Task: estimate the hybrid DFT (HSE06) result for a Si vacancy near the interface of SiO2 on 4H-SiC(11-20) (0.7 Å into the 4H-SiC from interface 2, at a site bonded to 3 C + 1 O) (remark: one site in one model; the defect moves or rebonds away from this site).
Answer: total spin magnetic moment (q = 0) 0.00 Bohr magnetons and shortest O–C separation across the vacancy, charge state 0 1.34 Å